Cu2O(100) with 5.6 bridging OH per nm² (a model of copper's native oxide) versus amorphous SiO2 with 4.1 OH per nm², initial uptake of HfCl4 after the inhibitor aniline (100 Pa; a full layer wherever it stays), precursor at 10 Pa by transition-state theory on optB88-vdW//r2SCAN+rVV10 (no better than guessing on published processes) (remark: r2SCAN+rVV10 missed its lab check on sticking probabilities; first steps on ideal surfaces, not a film's selectivity; one patch of a glass that a learned potential made; the limits are for a further step that takes 1 s or no time; the slab has a lower form; this approach missed its lab check on selectivity) => lower limit of log10 of the uptake rate on oxidised Cu over that on SiO2 (150 °C) -21.0, lower limit of log10 of the uptake rate on oxidised Cu over that on SiO2 (250 °C) -17.7, lower limit of log10 of the uptake rate on oxidised Cu over that on SiO2 (350 °C) -15.5, upper limit of log10 of the uptake rate on oxidised Cu over that on SiO2 (150 °C) -17.8, upper limit of log10 of the uptake rate on oxidised Cu over that on SiO2 (250 °C) -15.2, upper limit of log10 of the uptake rate on oxidised Cu over that on SiO2 (350 °C) -13.3